DFT results

| Compound | Symmetry | System | Functional | Shortest H-Si interatomic distance [Å] | Shortest H-Ti interatomic distance [Å] | H distance to the closest unrelaxed Si site (occupied sites only) [Å] | off-centre distance of H from the nearest Ti vacancy site [Å] |
|---|---|---|---|---|---|---|---|
| orthorhombic TiSi2 | Cmcm, #63 | H at a vacancy trap on the Ti sublattice, H coordination: 2 Si + 2 Ti | r²SCAN | 1.82 | 1.96 | 1.78 | 1.9 |